First-principles data

formula	system	method	nearest surface Rh distance from adsorbate C [angstrom]	longest C–C bond in the adsorbed species [angstrom]	r(C–H) within the adsorbate [angstrom]
cyclo[CCHCHCHCH] adsorbed on Rh(111) precovered with 4.0 CO per nm²	slab cell with a surface area of 1.01 nm²	rev-vdW-DF2	2.05	1.48	1.09